Simulation summary

At the rev-vdW-DF2 level, the band of the antisymmetric Si-O stretch of O bonded to two Si (one mode per cell) at the reacting site after the step O-H* + SiMe3(OEt) → O-SiMe2(OEt)* + CH4 on a-SiO2 terminated by OH at an areal density of 4.1 nm⁻² (1.5 nm² supercell) (remark: one small patch, and a learned potential made the glass; the product may have lower forms) shows an average length of the stretching bonds of 1.633 angstrom.